Computed values

Compound  Functional  Work per unit area to separate the interface into two free surfaces [J/m2]  Smallest cross-interface atomic separation [Å]  Interfacial dipole energy [eV]
P$_{2}$O$_{5}$(100) deposited on NbFeSb(110)  r2SCAN+rVV10  0.32  2.11  0.15